Computed values

Task: estimate the r²SCAN+U result for TlMnZrF$_7$ in Cmcm.
Answer: energy above hull 0.0 meV/atom, density 5.29 g/cm³ and formation energy with spin-orbit coupling -3.329 eV/atom

Task: estimate the r²SCAN+SOC result for HgF2 in Fm-3m (remark: The undoped crystal's own electrons and holes change the coefficient by 10 μV/K or more up to 10¹⁸ per cm³ at 900 K, and the second set's often at heavier doping and lower temperature too. Those values hang on the gap, and on giving electrons and holes the same relaxation time. r2SCAN usually makes a gap too narrow. HSE06 gives these bands a gap of 2.48 eV).
Answer: undoped Seebeck coefficient (600 K) -763 μV/K and undoped Seebeck coefficient (900 K) -533 μV/K

Q: What does r2SCAN give for half-Heusler titanium cobalt antimonide in F$\bar{4}$3m (at 300 K)?
A: The median free path (heat carriers) is 88 nm, the median speed (heat carriers) is 3.1 km/s and the median lifetime (heat carriers) is 25 ps.

Task: estimate the r2SCAN result for ferroelectric LiNbO3 in R3c.
Answer: mean linear thermal expansion at 300 K 13.4 ppm/K, mean linear thermal expansion from 300 to 1000 K 15.3 ppm/K, fully quasi harmonic thermal expansion at 300 K 14.4 ppm/K, mean Gruneisen parameter at 300 K 1.50, thermal pressure at 300 K 4.4 MPa/K and zero point swelling 1.10 % of volume
Measurements on it find a linear thermal expansion coefficient of 11.1 10⁻⁶/K (polycrystal, 293 K).

Task: estimate the r²SCAN+rVV10 result for Ag$_3$Bi$_3$ZrSe$_8$ in R$\bar{3}$m (remark: has imaginary modes; without LO-TO splitting).
Answer: highest zone-center phonon 185 cm-1

Task: estimate the HSE06+SOC result for CB electrons in strontium metaborate (SrB$_2$O$_4$) in P2$_1$/c.
Answer: highest power factor over relaxation time (300 K) 8.7 ×10¹⁰ W/(m K² s), highest power factor over relaxation time (600 K) 23 ×10¹⁰ W/(m K² s) and highest power factor over relaxation time (900 K) 38 ×10¹⁰ W/(m K² s)

Task: estimate the r²SCAN+rVV10 and r²SCAN result for TlTbP$_2$Se$_6$ in P2$_1$ (remark: signs depend on the cell's orientation).
Answer: piezoelectric stress coefficient (e14) 0.08 C/m², piezoelectric stress coefficient (e16) -0.07 C/m², piezoelectric stress coefficient (e21) -0.10 C/m², piezoelectric stress coefficient (e22) -0.09 C/m², piezoelectric stress coefficient (e23) -0.03 C/m² and piezoelectric stress coefficient (e25) 0.08 C/m²

Task: estimate the r2SCAN result for CsCl-type rhodium aluminide.
Answer: mean phonon frequency (Rh) 174 cm-1 and mean phonon frequency (Al) 304 cm-1

Q: What does r2SCAN give for CsAs$_3$O$_8$ in C2/c?
A: The rms displacement at 298 K (Cs, a) is 0.150 Å, the rms displacement at 298 K (Cs, b) is 0.160 Å, the rms displacement at 298 K (Cs, c) is 0.136 Å, the rms displacement at 298 K (As, a) is 0.075 Å, the rms displacement at 298 K (As, b) is 0.071 Å and the rms displacement at 298 K (As, c) is 0.070 Å.

Q: What does HSE06+SOC give for holes in Ba3P6O6N8 in P-3?
A: The Seebeck coefficient at 900 K (doping 1e+18 per cm³) is 692 μV/K, the Seebeck coefficient at 900 K (doping 1e+19 per cm³) is 493 μV/K, the Seebeck coefficient at 900 K (doping 1e+20 per cm³) is 295 μV/K and the Seebeck coefficient at 900 K (doping 1e+21 per cm³) is 101 μV/K.

Task: estimate the r²SCAN+rVV10 result for InGeAsS in P3m1 (at 300 K).
Answer: median speed (heat carriers along the best direction) 1.8 km/s and median lifetime (heat carriers along the best direction) 32 ps

Task: estimate the r2SCAN result for AlB2-type chromium diboride.
Answer: mean linear thermal expansion (1000 K) 9.8 ppm/K and mean linear thermal expansion (1300 K) 10.0 ppm/K

Q: What does r²SCAN+U give for pyroxene SrMnGe$_2$O$_6$ (at 300 K)?
A: The cubic forces at classical thermal displacements percent of harmonic is 16, the four phonon percent of heat carrying phonons scattering is 5 and the tunnelling percent of conductivity is 9.

Q: What does r2SCAN give for beta-Mn$_3$Al$_9$Si?
A: The vibrational free energy (50 K) is 48 meV/atom, the vibrational free energy (100 K) is 47 meV/atom, the vibrational free energy (200 K) is 37 meV/atom, the vibrational free energy (298 K) is 19 meV/atom, the vibrational free energy (600 K) is -79 meV/atom and the vibrational free energy (1000 K) is -266 meV/atom.

Q: What does r²SCAN+SOC give for CB electrons in C$_{10}$H$_{14}$CuIS$_2$ in C2/m?
A: The Seebeck coefficient at 600 K (doping 1e+18 per cm³) is -714 μV/K, the Seebeck coefficient at 600 K (doping 1e+19 per cm³) is -515 μV/K, the Seebeck coefficient at 600 K (doping 1e+20 per cm³) is -317 μV/K and the Seebeck coefficient at 600 K (doping 1e+21 per cm³) is -115 μV/K.

Task: estimate the r2SCAN result for MgZn3S4 in Pm.
Answer: largest longitudinal e 0.28 C/m², largest longitudinal d 3.6 pC/N, largest shear d 6.7 pC/N, size of hydrostatic d 0.4 pC/N, largest longitudinal g 49.8 mV m/N and largest thickness coupling k2 0.8 %

Q: What does r²SCAN+SOC give for CB electrons in CuAsO$_3$ in R$\bar{3}$ (remark: The undoped crystal's own electrons and holes change the coefficient by 10 μV/K or more up to 10²⁰ per cm³ at 300 K, up to 10²⁰ at 600 K and up to 10²⁰ at 900 K, and the second set's often at heavier doping and lower temperature too. Those values hang on the overlap, and on giving electrons and holes the same relaxation time. r2SCAN can close a real gap. HSE06 gives these bands a gap of 0.80 eV)?
A: The Seebeck coefficient at 600 K (doping 1e+18 per cm³) is -60 μV/K, the Seebeck coefficient at 600 K (doping 1e+19 per cm³) is -60 μV/K and the Seebeck coefficient at 600 K (doping 1e+20 per cm³) is -59 μV/K.

Q: What does r2SCAN give for Ti8ON4 in P-4m2?
A: The phonon energy below which half of the resistivity at 77 K lies is 16 meV.

Q: What does HSE06 give for MgVP$_4$O$_{12}$ in C2/c?
A: The electronic permittivity is 2.54, the refractive index is 1.59, the birefringence is 0.018, the reflectance below the gap is 0.052 and the electronic polarisability is 17.6 Å³ per formula unit.

Task: estimate the r2SCAN result for calcium plumbate (Ca$_2$PbO$_4$) in Pbam (at 600 K).
Answer: median free path (heat carriers) 13 nm, median speed (heat carriers) 2.8 km/s and median lifetime (heat carriers) 4.3 ps

Task: estimate the r2SCAN result for CaCuO2 in Cmcm.
Answer: isochoric specific heat at 298 K 0.603 J/(g K)

Task: estimate the r2SCAN result for TaNbO2N2 in C2/m.
Answer: electronic permittivity 7.26, ionic permittivity 31.8, refractive index 2.69, birefringence 0.263, reflectance below the gap 0.210 and electronic polarisability 13.1 Å³ per formula unit

Task: estimate the HSE06 result for the Ba 3d5/2 XPS peak of Ba$_3$P$_4$ in Fdd2.
Answer: binding energy from the valence band top 775.45 eV

Task: estimate the r²SCAN+SOC result for CB electrons in BaCa$_4$Te$_5$ in C2/m.
Answer: Seebeck coefficient at 900 K (doping 1e+18 per cm³) -630 μV/K, Seebeck coefficient at 900 K (doping 1e+19 per cm³) -433 μV/K, Seebeck coefficient at 900 K (doping 1e+20 per cm³) -239 μV/K and Seebeck coefficient at 900 K (doping 1e+21 per cm³) -75 μV/K